| Formula | Symmetry | Case | Theory | Remark | Surface formation energy [J m⁻²] |
|---|---|---|---|---|---|
| tetragonal SrLa₄Pt₄(100) slab | I4/m | 4.8 Å film | DFT-HSE06 | doubtful: it includes the strain energy of another functional's geometry | 0.67 |
| CaHfIr | P4/nmm | (100) surface, 11.2 Å film | DFT-HSE06 | doubtful: it includes the strain energy of another functional's geometry | 1.26 |
| tetragonal TiMoVO₆(100) slab | P4₂nm | 9.4 Å film | DFT-PBEsol | - | 0.84 |
| monoclinic Sc₆Sb₃AsSe₂(010) slab | C2/m | 17.7 Å film | vdW-DF-cx | doubtful: it includes the strain energy of another functional's geometry | 1.14 |
| MgZnSSe | P63mc | (10-10) surface, 3.5 Å film | AM05 | doubtful: it includes the strain energy of another functional's geometry | 0.40 |
| tetragonal YRhAu₂(100) slab | I4/mmm | 4.0 Å film | DFT-r2SCAN | - | 1.41 |
| tetragonal SrYSe₂F(100) slab | P4/nmm | 8.1 Å film | DFT-PBEsol | - | 0.66 |
| monoclinic MgCuInTe₃(010) slab | Cm | 8.9 Å film | DFT (LDA) | doubtful: it includes the strain energy of another functional's geometry | 0.42 |